Calculated properties

compound & space group & case & functional & remark & result \\
\hline
Ta$_3$Mo$_3$Al$_2$C$_4$ & P$\bar{3}$m1 & neutral vacant Ta site (3-fold site), calculated in a cell of 48 atoms & r²SCAN & - & mean outward shift of the defect site's first shell of neighbours 0.004 Å \\
Mg3Rh2PdIn3 & P-62m & neutral In vacancy, 27-atom cell & r²SCAN & - & density of states within about 0.4 eV of the Fermi level 0.438 states/eV per atom \\
Rb$_2$PdO$_2$ & Cmc2$_1$ & - & WC & doubtful: it includes the strain energy of another functional's geometry & energy of formation -1.13 eV/atom \\
ScTa2Ru & Immm & (010) surface, 9.0 Å film & PBEsol & - & work function 4.41 eV \\
Ir$_2$ZnGa & Fm$\bar{3}$m & Sn replacing Ga, 1 out of 8 & r²SCAN & - & lattice constant a 6.046 Å; mean distance from the doped site to its 8 nearest neighbours 2.665 Å; change in volume per atom 1.450 % \\
Ti$_2$NbTa$_2$C$_5$ & R$\bar{3}$m & neutral vacant Ta site, calculated in a cell of 40 atoms & HISS & - & density of states within about 0.4 eV of the Fermi level 0.185 states/eV per atom \\
V$_2$CuGa & P2$_1$/m & (010)-oriented surface, d$_{slab}$ = 7.8 Å & HSE06 & - & work function 3.90 eV \\
tetradymite-type Sb$_2$SeTe$_2$ & - & Ti replacing Sb, 1 out of 14 & MACE-MPA-0+D3(BJ) (machine-learned potential) & - & substitution energy -1.41 eV \\